First-principles data

We ran PBEsol + Kubo-Greenwood on randomly placed Nb atoms on Sc sites in Al3Sc (Pm-3m) (2.9 per 100 lattice sites, or 12% of the Sc sites, atoms at rest, averaged over directions) (remark: the extrapolation to zero broadening is over 20% unsure) and found that its ρ_res is 15.1 μΩ-cm and its residual resistivity per unit defect concentration is 5.2 μΩ cm per % of sites.
When diffusion of the interstitial N along the coincidence interface of NiAl(110) with Si-terminated 3C-SiC(111) (matched at 10:14 surface cells, rotated by 10.9°, SiC strained by 1.4% and -0.6%) is calculated with r2SCAN meta-GGA (remark: this method missed its lab check; an idealized interface), the defect segregation energy with respect to bulk NiAl (negative = bound) is -2.94 eV.